* fluorinated ZnO(10-10) surface of wurtzite, 11.9 F per nm², surface Zn atom (bonded to F and 2 O, and to Cl of the adsorbate; 1.0 Å below the adsorbate-free surface's top heavy atom) beside reacted BCl3 (split into BCl2 (on O) and Cl (on Zn)), coverage 0.75 per nm²: PBEsol ΔSCF on r2SCAN+rVV10 geometries (remark: its lab check passed, but had no case like this; the surface is metastable, as it has a lower form; its calibration, in a metal, may not carry over; other products may be lower) core-level Zn 2p3/2 binding energy (from the vacuum level of the adsorbate-free surface, calibrated to one measured line) 1028.51 eV
* amorphous In-Ga-Zn oxide (In:Ga:Zn = 2:1:3), Zn atom (bonded to 4 O at 1.89 to 2.09 Å), defect-free, quenched sample 7: r2SCAN with semicore states (remark: such values missed their lab check; a learned potential made the glass; the sign means little, as η is near 1) quadrupole coupling C_Q of ⁶⁷Zn 22.6 MHz
* amorphous Ga-Zn oxide (Ga:Zn = 1:5), Ga atom (bonded to 4 O; 3.22 Å from the defect) at an O vacancy with one H 2.8 Å away (charge -1; as H on metal; the missing O was bonded to 1 Ga and 2 Zn; the metals nearest to the vacant site are Zn at 1.5 Å, Ga at 1.6 Å, Zn at 1.9 Å, Zn at 3.2 Å and Zn at 3.5 Å): DFT (r2SCAN) (remark: such values missed their lab check; a learned potential made the glass; metals trap two of the electrons, and in HSE06 such forms are almost never as stable as charge +1) quadrupole coupling C_Q of ⁷¹Ga 15.0 MHz, field-gradient asymmetry η 0.72
* MoSi2 (space group I4/mmm), Si on Mo's site paired with one Mo vacancy: PBEsol + transition-state theory with r2SCAN vibrations (remark: the same calculation in r2SCAN missed its lab check on diffusion in compounds; a lower path may exist) log10 of the defect's own diffusion coefficient in cm²/s at 300 °C (in the basal plane) -38.1
* gas-phase ion-pair formation e⁻ + W(C2Me2)(CO)5 → W(C2Me2)(CO)4⁻ + CO⁺ + e⁻, C2Me2: 2-butyne: PBE0-D3(BJ)//ωB97X-D3(BJ) (remark: not checked against measurements) thermochemical threshold energy at 0 K 13.82 eV
* reaction Rh(CH2CHCHCH2)(Cp)* → Rh(cyclo[CCHCHCHCH])(CH2CHCHCH2)* + H* on Rh(111) precovered with 12.7 H per nm², 1.57 nm² cell: harmonic transition-state theory on rev-vdW-DF2 (remark: this method missed its lab check on clean surfaces' barriers; the barrier may be too high, as the path starts above the reactants' lowest state; may be too fast, as any rise to the separated fragments isn't counted) log10 of the reaction probability per collision from the gas (300 °C, if the layer doesn't block it) 0.0
* gas-phase protolysis MnCp2 + HI → MnCpI + CpH: PW6B95-D3(BJ)//ωB97X-D3(BJ) (remark: the same calculation in ωB97M-V missed its lab check on activation energies; a ground state's spin is unsure) activation enthalpy at 298 K (from separated reactants, sextet path) 10.6 kJ/mol
* magnesium aluminate spinel, point defect Si<sub>i</sub>: DD-RSH-CAM distance from the Si atom to its nearest neighbour, O (charge +2) 1.66 Å, distance from the Si atom to its nearest neighbour, O (charge 0) 1.63 Å, distance from the Si atom to its nearest neighbour, O (charge -1) 1.68 Å, distance from the Si atom to its nearest neighbour, O (charge -2) 1.73 Å
* H_i near the SiO<sub>2</sub>/GaN interfaces (polar faces of GaN), 4.8 Å into the GaN from interface 2, the N face, (000-1), of GaN against SiO2, bonded to 1 N at charge +1, bonded to 3 Ga at charge -1: TASK (remark: one site in one model; the same calculation in HSE06 missed its lab check) effective correlation energy U (charge 0) -2.01 eV
* amorphous InGaZnO<sub>4</sub> with a surface OH density of 6.9 nm⁻², gain peak (mostly the O-H stretch of hydrogen-bonded OH bonded to two Zn) in the infrared difference spectrum (after less before, reacting groups only, field normal to the surface, 20 cm-1 line width) of the step O-H* + WF6 → O-WF5* + HF, 1.2 nm² cell: r2SCAN+rVV10 (remark: not checked against measurements; one small patch, and a learned potential made the glass; the product may have lower forms) infrared intensity gained (per cell, as that of one line of the same height) 59 km/mol
* added Ru atom in a-TeO<sub>2</sub>, charge 0, mean over cells' lowest sites: PBEsol on r2SCAN geometries (remark: not checked against measurements; a learned potential made the glass) solution energy (against bulk Ru) 1.49 eV, solution energy (against a free Ru atom) -6.28 eV
* adsorbate-free GaP(110), reaction As (adatom) + P (top layer) → As (top layer) + P (adatom) (an adatom's exchange into the top layer), 1.25 nm² cell: r2SCAN+rVV10 (remark: not checked against measurements) activation barrier 0.89 eV, reverse barrier 0.57 eV
* the reaction Pt(CH3)3(Cp)* → Pt(CH2)(CH3)2(Cp)* + H* on Si-terminated PtSi(011) (axes b < a < c) precovered with 3.8 CH3 per nm², 1.58 nm² cell: harmonic transition-state theory on RPBE//rev-vdW-DF2 (remark: may be too fast, as any rise to the separated fragments isn't counted; the reactant is unbound in this method, so this means little) log10 of the forward rate constant in s⁻¹ (200 °C) -2.7, log10 of the forward rate constant in s⁻¹ (300 °C) 0.3, log10 of the forward rate constant in s⁻¹ (400 °C) 2.4
* Si0.5Ge0.5(100)-(2×1), with one H on each dimer atom, then modified (H replaced by F: 6.5 per nm²), recoil ejection of F from the surface, kick along the outward normal to the F atom, which has 1 F-Si bond to the surface and is outermost, 1.22 nm² cell at 0 K, one trajectory after a recoil of 4.745 eV, the departing fragment being the kicked atoms with any ligands that hung on them, less any that have broken away: r2SCAN molecular dynamics (remark: may be off, as the trajectory didn't conserve energy well) rise of the departing fragment (at 8.13 fs) 0.53 Å, rise of the departing fragment (at 18.5 fs) 1.03 Å, rise of the departing fragment (at 51.68 fs) 1.54 Å, rise of the departing fragment (at 102.69 fs) 2.01 Å
* otherwise H-covered (000-1) surface of 4H-SiC, reaction Si2H6(g) → SiH3* + SiH3* (dissociative adsorption) at two neighbouring top atoms (bare C and bare C), 0.98 nm² cell: rev-vdW-DF2//r2SCAN+rVV10 (remark: not checked against measurements) adsorption energy before reaction (negative if bound) -0.38 eV, reaction energy (from the separated reactants to the product) -4.47 eV
* the aqueous cleavage of the Si-O bond of SiF3-OSi(OH)3 (a cluster model of SiO2) by acid hydrolysis with H3O⁺, 2 further explicit waters, etchant at 1 mol/L, associative path: ωB97M-V/SMD//B3LYP-D4 (remark: this method missed its lab check; probably too high, as the hydronium must stay beside the bond) Gibbs energy barrier at 25 °C (largest rise from the reactants or any minimum reached first) 70.5 kJ/mol, log10 of the Eyring rate per bond in s⁻¹ (25 °C, 1 mol/L of etchant) 0.4, log10 of the second-order Eyring rate constant per bond in L mol⁻¹ s⁻¹ (25 °C, dilute limit) 0.4
* H<sub>2</sub>* → 2 H* on aluminum/scandium-terminated Al<sub>3</sub>Sc(111) precovered with 8.6 CH<sub>3</sub>* per square nanometre, 1.16 nm² cell: optB88-vdW//rev-vdW-DF2 (remark: not checked against measurements) reaction energy (each species adsorbed separately) -0.65 eV
* P6_3mc ZnO with a substitutional Sc_Zn concentration of 5.9×10²⁰ cm⁻³ (1.39% of Zn sites), periodic array of neutral dopants, at the undoped r2SCAN lattice, no spin-orbit coupling: TASK on r2SCAN geometries (remark: not checked against measurements) band velocity relative to the undoped band's (corrected for the array's band folding, at the Fermi surface) 0.99, spectral weight kept by the unfolded band (at the Fermi surface) 99 %, share of the band on Sc (at the Fermi surface) 0.5 %, share of the band on the replaced atom before doping (at the Fermi surface) 0.7 %
* Al(CH₃CH(CH₂)CH₃)Cl₂ adsorbed on Al-terminated D0₂₃-ZrAl₃(110): optB88-vdW//rev-vdW-DF2 (remark: the same calculation in rev-vdW-DF2 missed its lab check on binding energies) harmonic free energy of adsorption at 10 Pa (200 °C) -0.72 eV, harmonic free energy of adsorption at 10 Pa (300 °C) -0.44 eV, harmonic free energy of adsorption at 10 Pa (400 °C) -0.16 eV
* the aqueous cleavage of the Si-Ge bond of SiH2-Ge on an edge of a ten-atom cage cut from silicon and capped with H, as on a (100) face, with Si elsewhere (a cluster model of SiGe) by HF, 3 further explicit waters, etchant at 1 mol/L, associative path: r2SCAN-D4/SMD//B3LYP-D4 (remark: this method missed its lab check; the change with temperature is unreliable; rough, as its top isn't a saddle; ωB97M-V's barriers for Ge and SiGe are far above those from measured etch rates) log10 of the Eyring rate per bond in s⁻¹ (80 °C, 1 mol/L of etchant) -2.7
* β-silicon nitride, point defect Na<sub>i</sub>, charge +1: DFT (r2SCAN) distance from Na to N (the 3 nearest N) 2.46 Å, distance from Na to N (the 4th to 6th nearest N) 2.50 Å
* an O vacancy with added H near the interface of orthorhombic Hf0.5Zr0.5O2(100) on amorphous Al2O3, 0.0 Å into the amorphous Al2O3 from interface 1: hybrid DFT (HSE06) (remark: one site in one model; not checked against measurements) binding energy (positive if bound) relative to interstitial H 6.5 Å into the orthorhombic Hf0.5Zr0.5O2 (Fermi level at the CBM of orthorhombic Hf0.5Zr0.5O2) 0.55 eV
* In:HfO<sub>2</sub> in the antipolar Pbca phase, 6.25 cation% In, with compensating V_O on 1.56% of O sites, clamped to the polar phase's (001) plane at -2% biaxial strain, in its own lowest orientation, one quasi-random Hf30In2O63 cell: DFT (LDA) (remark: not checked against measurements) energy relative to the polar Pca21 film -42.6 meV per formula unit
* β-Ga2O3 (space group C2/m), interstitial C, charge +1, spin 1/2, about C1 symmetry, nucleus: O with 1 C at 1.34 Å and 2 Ga at 1.93 to 2.05 Å, 1.34 Å from the atom with the most spin: PBEsol on HSE06 geometries (remark: this charge is never the stable one) isotropic ¹⁷O hyperfine coupling a -1.55 MHz, axial ¹⁷O hyperfine coupling b (A∥ = a + 2b) -13.1 MHz, net spin on the atom (in its Voronoi cell) 0.077 electrons